First-principles data

| formula | case | method | remark | result |
|---|---|---|---|---|
| amorphous WO3 with 4.1 OH per nm² (a model of tungsten's native oxide) | reaction Ru(EtCp)(NC4H4) → RuC11H13N(H)* (in which the surface's O-H bond parts, with what it took from the surface in brackets; Ru(EtCp)(NC4H4) = (ethylcyclopentadienyl)(pyrrolyl)ruthenium), 1.46 nm² cell | rev-vdW-DF2//r2SCAN+rVV10 | not checked against measurements; one patch of a glass that a learned potential made | energy change of reaction from isolated reactants to adsorbed products -1.41 eV |
| dimerized Si(100)-(2×1) slab bearing one OH per dimer along one side of the row and one H per dimer along the other | reaction BuSH → SBu* + H* (by S-H scission, opening one of the surface's Si-Si bonds; BuSH = butanethiol), 1.18 nm² cell | r2SCAN+rVV10 | not checked against measurements | annealed-surface reaction energy, separated reactants to adsorbed products -0.43 eV |
| the reaction Mo(NH2)(PF3)3* → Mo(NH)(PF3)3* + H* on Mo/N-terminated β-Mo2N(001) | - | RPBE//rev-vdW-DF2 | this method puts whole depositions too far uphill | reaction energy relative to isolated adsorbed species, without coadsorbate interactions 0.40 eV |
| surface reaction Si₂H₆(ads) + Cl(ads) → SiH₃SiH₂(ads) + HCl(ads) on Mo(110) bearing 8.9 preadsorbed Cl per nm² | 1.12 nm² cell | optB88-vdW//rev-vdW-DF2 | not checked against measurements; an adsorbed state may be short-lived | reaction energy relative to isolated adsorbed species, without coadsorbate interactions 0.69 eV |
| the reaction Al(CH3)2BrCl* → Al(CH3)2Cl* + Br* on Al-terminated γ-TiAl(110) | - | optB88-vdW//rev-vdW-DF2 | this method puts whole depositions too far uphill | reaction energy relative to isolated adsorbed species, without coadsorbate interactions 0.02 eV |
| decomposition of SiHCl₂* into SiHCl* and Cl* over the Mo/Si-terminated (110) facet of MoSi₂ in its tetragonal phase | - | optB88-vdW//rev-vdW-DF2 | not checked against measurements | reaction energy relative to isolated adsorbed species, without coadsorbate interactions -0.24 eV |
| CHNH₂_ads → NH₂_ads + CH_ads step on the Ru/Si-terminated surface of CsCl-type RuSi(110) | - | optB88-vdW//rev-vdW-DF2 | not checked against measurements | reaction energy relative to isolated adsorbed species, without coadsorbate interactions 0.00 eV |
| methylated amorphous SiO₂ with 2.8 × 10¹⁴ Si-CH₃/cm² and 1.4 × 10¹⁴ OH/cm² (SiOCH model) | reaction O-H* + MoCl5 → O-MoCl4* + HCl at a full inhibitor layer of bis(dimethylamino)dimethylsilane (bound by SiMe2(NMe2)2 + H* → SiC4H12N* + C2H7N; 0.7 per nm²), 1.45 nm² cell | HSE06-D3(BJ)//r2SCAN+rVV10 | not checked against measurements; one patch of a glass that a learned potential made; the slab may have a lower form | energy change of reaction from isolated reactants to adsorbed products 0.62 eV; ΔE, separated reactants → separated products 0.85 eV |
| a-HfO₂ slab with 6.7 surface OH per nm² | reaction O-H* + Hf(OtBu)4 → O-Hf(OtBu)3* + tBuOH (Hf(OtBu)4 = tetrakis(tert-butoxo)hafnium) at a full inhibitor layer of (dimethylamino)trimethylsilane (bound by SiMe3(NMe2) + H* → SiC3H9* + C2H7N; 2.5 per nm²), 1.19 nm² cell | ωB97M-V//r2SCAN+rVV10 | not checked against measurements; a surface atom is drawn up, over an unknown barrier; one patch of a glass that a learned potential made | energy change of reaction from isolated reactants to adsorbed products -0.14 eV; ΔE, separated reactants → separated products 0.53 eV |
| elementary step AlH₂Br* + * → AlH₂* + Br* on Al₃Ta(110) with Al termination | - | rev-vdW-DF2 | this method puts whole depositions too far uphill | reaction energy relative to isolated adsorbed species, without coadsorbate interactions 0.48 eV |
| detachment of one carbon atom from a C4* star to form CCC* and C* on Rh(211) | star-C4: three bare carbon atoms around a fourth | optB88-vdW//rev-vdW-DF2 | not checked against measurements | reaction energy relative to isolated adsorbed species, without coadsorbate interactions -1.17 eV |
| amorphous MgAl2O4 | reaction Mg-O + H2O → Mg-OH + H-O of one molecule with one Mg-O bond, at one 2.2 Å bond picked as typical, with the attacked Mg bonded to 5 O, and the leaving O to 2 Al and 2 Mg at angles of 90°, 95° and 106° to the bond | rev-vdW-DF2 on r2SCAN+rVV10 geometries | the same calculation in r2SCAN+rVV10 missed its lab check on reaction energies; a learned potential made the glass; other bonds change too; the search is unsure in glasses with a metal | ΔEr with respect to the isolated gas molecule and the empty glass host (exothermic if < 0) 0.60 eV |